Computed values

When mobile holes (h⁺) in AsPO₅ (C2/c) is calculated with r²SCAN + SOC, the Seebeck coefficient at 600 K and a carrier concentration of 1e+18 cm⁻³ is 818 μV/K, the Seebeck coefficient at 600 K and a carrier concentration of 1e+19 cm⁻³ is 619 μV/K, the Seebeck coefficient at 600 K and a carrier concentration of 1e+20 cm⁻³ is 422 μV/K and the Seebeck coefficient at 600 K and a carrier concentration of 1e+21 cm⁻³ is 229 μV/K. When mobile electrons in C₆H₁₅NO₈ (P2₁) is calculated with r²SCAN + SOC (remark: The electrons are so heavy that they may hop rather than move in bands, which the calculation assumes), the Seebeck coefficient at 600 K and a carrier concentration of 1e+18 cm⁻³ is -754 μV/K, the Seebeck coefficient at 600 K and a carrier concentration of 1e+19 cm⁻³ is -555 μV/K, the Seebeck coefficient at 600 K and a carrier concentration of 1e+20 cm⁻³ is -356 μV/K and the Seebeck coefficient at 600 K and a carrier concentration of 1e+21 cm⁻³ is -150 μV/K. We ran r²SCAN + SOC on mobile holes (h⁺) in ordered Mg₀.₅Cd₀.₅Se (Cm) and found that its Seebeck coefficient at 600 K and a carrier concentration of 1e+18 cm⁻³ is 652 μV/K, its Seebeck coefficient at 600 K and a carrier concentration of 1e+19 cm⁻³ is 455 μV/K, its Seebeck coefficient at 600 K and a carrier concentration of 1e+20 cm⁻³ is 263 μV/K and its Seebeck coefficient at 600 K and a carrier concentration of 1e+21 cm⁻³ is 104 μV/K. We ran HSE06 + SOC on mobile electrons in SrLa₄ON₄ (I4/m) and found that its Seebeck coefficient at 600 K and a carrier concentration of 1e+18 cm⁻³ is -590 μV/K, its Seebeck coefficient at 600 K and a carrier concentration of 1e+19 cm⁻³ is -392 μV/K, its Seebeck coefficient at 600 K and a carrier concentration of 1e+20 cm⁻³ is -206 μV/K and its Seebeck coefficient at 600 K and a carrier concentration of 1e+21 cm⁻³ is -61 μV/K. When holes in Ba2GaSnAs (P21/m) is calculated with r²SCAN + SOC (remark: The undoped crystal's own electrons and holes change the coefficient by 10 μV/K or more up to 10¹⁹ per cm³ at 300 K, up to 10²⁰ at 600 K and up to 10²⁰ at 900 K, and the second set's often at heavier doping and lower temperature too. Those values hang on the gap, and on giving electrons and holes the same relaxation time. r2SCAN usually makes a gap too narrow. HSE06 gives these bands a gap of 0.22 eV), the Seebeck coefficient at 600 K and a carrier concentration of 1e+18 cm⁻³ is 29 μV/K, the Seebeck coefficient at 600 K and a carrier concentration of 1e+19 cm⁻³ is 47 μV/K, the Seebeck coefficient at 600 K and a carrier concentration of 1e+20 cm⁻³ is 97 μV/K and the Seebeck coefficient at 600 K and a carrier concentration of 1e+21 cm⁻³ is 20 μV/K. We ran HSE06 + SOC on mobile holes (h⁺) in AlGeTe₃ (P3̄1m) and found that its Seebeck coefficient at 600 K and a carrier concentration of 1e+18 cm⁻³ is 570 μV/K, its Seebeck coefficient at 600 K and a carrier concentration of 1e+19 cm⁻³ is 376 μV/K, its Seebeck coefficient at 600 K and a carrier concentration of 1e+20 cm⁻³ is 213 μV/K and its Seebeck coefficient at 600 K and a carrier concentration of 1e+21 cm⁻³ is 117 μV/K. We ran r²SCAN + SOC on electrons in BeSnAsP (Cc) (remark: The undoped crystal's own electrons and holes change the coefficient by 10 μV/K or more up to 10¹⁸ per cm³ at 900 K, and the second set's often at heavier doping and lower temperature too. Those values hang on the gap, and on giving electrons and holes the same relaxation time. r2SCAN usually makes a gap too narrow. HSE06 gives these bands a gap of 1.34 eV) and found that its Seebeck coefficient at 600 K and a carrier concentration of 1e+18 cm⁻³ is -550 μV/K, its Seebeck coefficient at 600 K and a carrier concentration of 1e+19 cm⁻³ is -353 μV/K, its Seebeck coefficient at 600 K and a carrier concentration of 1e+20 cm⁻³ is -174 μV/K and its Seebeck coefficient at 600 K and a carrier concentration of 1e+21 cm⁻³ is -83 μV/K. We ran HSE06 + SOC on mobile holes (h⁺) in LiSr₃SbO₆ (R3̄c) and found that its Seebeck coefficient at 600 K and a carrier concentration of 1e+18 cm⁻³ is 777 μV/K, its Seebeck coefficient at 600 K and a carrier concentration of 1e+19 cm⁻³ is 579 μV/K, its Seebeck coefficient at 600 K and a carrier concentration of 1e+20 cm⁻³ is 381 μV/K and its Seebeck coefficient at 600 K and a carrier concentration of 1e+21 cm⁻³ is 190 μV/K. We ran HSE06 + SOC on mobile electrons in chopinite Mg₃(PO₄)₂ and found that its Seebeck coefficient at 600 K and a carrier concentration of 1e+18 cm⁻³ is -486 μV/K, its Seebeck coefficient at 600 K and a carrier concentration of 1e+19 cm⁻³ is -290 μV/K and its Seebeck coefficient at 600 K and a carrier concentration of 1e+20 cm⁻³ is -119 μV/K. When electrons in TiNb(PO4)3 (R3c) is calculated with r²SCAN + SOC (remark: The electrons are so heavy that they may hop rather than move in bands, which the calculation assumes), the Seebeck coefficient at 600 K and a carrier concentration of 1e+18 cm⁻³ is -810 μV/K, the Seebeck coefficient at 600 K and a carrier concentration of 1e+19 cm⁻³ is -612 μV/K, the Seebeck coefficient at 600 K and a carrier concentration of 1e+20 cm⁻³ is -413 μV/K and the Seebeck coefficient at 600 K and a carrier concentration of 1e+21 cm⁻³ is -216 μV/K. When holes in Cu2CdGeSeS3 (Cm) is calculated with HSE06 + SOC, the Seebeck coefficient at 600 K and a carrier concentration of 1e+18 cm⁻³ is 669 μV/K, the Seebeck coefficient at 600 K and a carrier concentration of 1e+19 cm⁻³ is 471 μV/K, the Seebeck coefficient at 600 K and a carrier concentration of 1e+20 cm⁻³ is 280 μV/K and the Seebeck coefficient at 600 K and a carrier concentration of 1e+21 cm⁻³ is 121 μV/K. We ran r²SCAN + SOC on mobile holes (h⁺) in CaAgP₃O₉ (P1̄) (remark: The holes are so heavy that they may hop rather than move in bands, which the calculation assumes) and found that its Seebeck coefficient at 600 K and a carrier concentration of 1e+18 cm⁻³ is 758 μV/K, its Seebeck coefficient at 600 K and a carrier concentration of 1e+19 cm⁻³ is 559 μV/K, its Seebeck coefficient at 600 K and a carrier concentration of 1e+20 cm⁻³ is 360 μV/K and its Seebeck coefficient at 600 K and a carrier concentration of 1e+21 cm⁻³ is 158 μV/K.